{"formula": "TeO2", "sg": "Fdd2", "case": "+2% [010] uniaxial strain, lateral dimensions fixed", "xc": "HSE", "mean distance to the closest neighbouring atom [Å]": 1.870, "shortest O–neighbor distance in the first coordination shell [Å]": 1.870, "d_max from O to its first coordination shell [Å]": 2.132}
{"formula": "CaAl2Ga4", "sg": "I4/mmm", "case": "constrained to the CaMg2Ga4 lattice", "xc": "r²SCAN", "mean distance to the closest neighbouring atom [Å]": 2.791, "average distance from the Al site to its 10 nearest neighbors [Å]": 2.900}
{"formula": "Pb2SnS2Te", "sg": "P-3m1", "case": "+2.4% [0001] uniaxial strain, lateral dimensions fixed", "xc": "HSE", "mean distance to the closest neighbouring atom [Å]": 3.032, "shortest Te–neighbor distance in the first coordination shell [Å]": 3.234, "d_max from Te to its first coordination shell [Å]": 3.234}
{"formula": "ZrCu2", "sg": "P21/m", "case": "constrained to the ZrGe2 lattice", "xc": "r²SCAN", "mean distance to the closest neighbouring atom [Å]": 2.634, "average Cu-site bond length (first coordination sphere) [Å]": 2.769}
{"formula": "Fe3SnAl2", "sg": "P4/mmm", "case": "constrained to the Fe3GaAl2 lattice", "xc": "GGA-PBEsol", "mean distance to the closest neighbouring atom [Å]": 2.447, "average distance from the Sn site to its 8 nearest neighbors [Å]": 2.543}
{"formula": "KLiTlSb", "sg": "R3m", "case": "on the lattice of RbLiTlSb", "xc": "r²SCAN", "mean distance to the closest neighbouring atom [Å]": 3.108, "average distance from the K site to its 11 nearest neighbors [Å]": 3.877}
{"formula": "NbAs2", "sg": "C2/m", "case": "+1.5% equibiaxial strain in (001), other strain components zero", "xc": "r²SCAN", "mean distance to the closest neighbouring atom [Å]": 2.637, "shortest As–neighbor distance in the first coordination shell [Å]": 2.479, "d_max from As to its first coordination shell [Å]": 3.111}
{"formula": "Sc6TaSbO2", "sg": "Fm-3m", "case": "constrained to the Sc6TaNbO2 lattice", "xc": "r²SCAN", "mean distance to the closest neighbouring atom [Å]": 2.395, "average distance from the Sb site to its 12 nearest neighbors [Å]": 3.127}
{"formula": "Zr2PdAuCu2In2", "sg": "P-4m2", "case": "on the lattice of Zr2PdNiCu2In2", "xc": "r²SCAN", "mean distance to the closest neighbouring atom [Å]": 2.764, "average distance from the Au site to its 8 nearest neighbors [Å]": 2.796}
{"formula": "AuIn2", "sg": "P4/mmm", "case": "constrained to the PdIn2 lattice", "xc": "r²SCAN", "mean distance to the closest neighbouring atom [Å]": 2.784, "average distance from the Au site to its 12 nearest neighbors [Å]": 2.971}
{"formula": "Cd4SSe3", "sg": "R3m", "case": "+2% equibiaxial strain in (0001), other strain components zero", "xc": "HSE", "mean distance to the closest neighbouring atom [Å]": 2.650, "shortest Se–neighbor distance in the first coordination shell [Å]": 2.683, "d_max from Se to its first coordination shell [Å]": 2.686}
{"formula": "Ta2VMo3", "sg": "P4/mmm", "case": "constrained to the Ta2NbMo3 lattice", "xc": "r²SCAN", "mean distance to the closest neighbouring atom [Å]": 2.771, "average distance from the V site to its 8 nearest neighbors [Å]": 2.737}
{"formula": "GeSnS2Te2", "sg": "P3m1", "case": "constrained to the TiSnS2Te2 lattice", "xc": "r²SCAN+D3(BJ)", "mean distance to the closest neighbouring atom [Å]": 2.670, "average distance from the Ge site to its 6 nearest neighbors [Å]": 2.755}
{"formula": "HfF4", "sg": "Fdd2", "xc": "GGA-PBEsol", "remark": "doubtful", "mean distance to the closest neighbouring atom [Å]": 1.959, "unit-cell edge length b [Å]": 10.46, "unit-cell parameter c [Å]": 6.005}
{"formula": "Pb5SnS4Se2", "sg": "P-3m1", "case": "+2.4% biaxial strain in the (11-20) plane, other dimensions held", "xc": "r²SCAN", "mean distance to the closest neighbouring atom [Å]": 3.031, "shortest Se–neighbor distance in the first coordination shell [Å]": 3.104, "d_max from Se to its first coordination shell [Å]": 3.133}
{"formula": "MgZrAuZn", "sg": "F-43m", "case": "on the lattice of MgZrAuAg", "xc": "r²SCAN", "mean distance to the closest neighbouring atom [Å]": 2.899, "average distance from the Zn site to its 8 nearest neighbors [Å]": 2.899}
{"formula": "ScGaAlN3", "sg": "I4mm", "case": "+4.5% biaxial strain in the (110) plane, other dimensions held", "xc": "HSE", "mean distance to the closest neighbouring atom [Å]": 2.063, "shortest Sc–neighbor distance in the first coordination shell [Å]": 2.160, "d_max from Sc to its first coordination shell [Å]": 2.319}
{"formula": "Ta2HfB6", "sg": "P6/mmm", "case": "on the lattice of Ta2NbB6", "xc": "r²SCAN", "mean distance to the closest neighbouring atom [Å]": 1.992, "average distance from the Hf site to its 12 nearest neighbors [Å]": 2.442}
{"formula": "ZrCrAu8", "sg": "P4/m", "case": "on the lattice of ZrTiAu8", "xc": "r²SCAN", "mean distance to the closest neighbouring atom [Å]": 2.870, "average distance from the Cr site to its 12 nearest neighbors [Å]": 2.890}
{"formula": "ScNi4Cd", "sg": "F-43m", "case": "on the lattice of ScNi4Zn", "xc": "r²SCAN", "mean distance to the closest neighbouring atom [Å]": 2.494, "average distance from the Cd site to its 16 nearest neighbors [Å]": 2.802}
{"formula": "SnZnS2", "sg": "R3m", "case": "+1.5% equibiaxial strain in (0001), other strain components zero", "xc": "r²SCAN+rVV10", "mean distance to the closest neighbouring atom [Å]": 2.437, "shortest S–neighbor distance in the first coordination shell [Å]": 2.263, "d_max from S to its first coordination shell [Å]": 2.611}
{"formula": "In3Ir2Ag", "sg": "P4/mmm", "case": "constrained to the Cd3Ir2Ag lattice", "xc": "r²SCAN", "mean distance to the closest neighbouring atom [Å]": 2.797, "average distance from the In site to its 14 nearest neighbors [Å]": 3.000}
{"formula": "LiCd2AlO4", "sg": "I-42m", "case": "on the lattice of LiZn2AlO4", "xc": "r²SCAN", "mean distance to the closest neighbouring atom [Å]": 1.828, "average distance from the Cd site to its 4 nearest neighbors [Å]": 2.084}
{"formula": "LaScSe2", "sg": "R3m", "case": "constrained to the YScSe2 lattice", "xc": "r²SCAN", "mean distance to the closest neighbouring atom [Å]": 2.727, "average distance from the La site to its 6 nearest neighbors [Å]": 2.974}
{"formula": "β-SrCN2", "case": "sheared by +1.8% between the [11-20] and [0001] axes", "xc": "HSE", "mean distance to the closest neighbouring atom [Å]": 1.580, "shortest C–neighbor distance in the first coordination shell [Å]": 1.228, "d_max from C to its first coordination shell [Å]": 1.228}
{"formula": "ZnP2", "sg": "P63/mmc", "case": "constrained to the HgP2 lattice", "xc": "GGA-PBEsol", "mean distance to the closest neighbouring atom [Å]": 2.589, "average distance from the Zn site to its 12 nearest neighbors [Å]": 3.296}
{"formula": "Ta4GeSi", "sg": "I422", "case": "constrained to the Hf4GeSi lattice", "xc": "r²SCAN", "mean distance to the closest neighbouring atom [Å]": 2.727, "average distance from the Ta site to its 15 nearest neighbors [Å]": 3.187}
{"formula": "α-Zn2V2O7", "sg": "C2/c", "case": "+0.75% shear strain between [010] and [100]", "xc": "r²SCAN", "mean distance to the closest neighbouring atom [Å]": 1.741, "shortest Zn–neighbor distance in the first coordination shell [Å]": 1.940, "d_max from Zn to its first coordination shell [Å]": 2.091}
{"formula": "Ba3O2Se", "sg": "P-3m1", "case": "constrained to the Ba3O2S lattice", "xc": "HSE", "mean distance to the closest neighbouring atom [Å]": 2.853, "average distance from the Se site to its 6 nearest neighbors [Å]": 3.150}
{"formula": "AlS", "sg": "P63/mmc", "case": "constrained to the GaS lattice", "xc": "HSE06+D3", "mean distance to the closest neighbouring atom [Å]": 2.311, "average distance from the Al site to its 4 nearest neighbors [Å]": 2.377}
{"formula": "powellite (CaMoO4)", "case": "+3% equibiaxial strain in (110), other strain components zero", "xc": "r²SCAN", "mean distance to the closest neighbouring atom [Å]": 1.897, "shortest Mo–neighbor distance in the first coordination shell [Å]": 1.779, "d_max from Mo to its first coordination shell [Å]": 1.782}
{"formula": "RbSnAs", "sg": "R3m", "case": "on the lattice of KSnAs", "xc": "r²SCAN", "mean distance to the closest neighbouring atom [Å]": 2.947, "average distance from the Rb site to its 14 nearest neighbors [Å]": 3.834}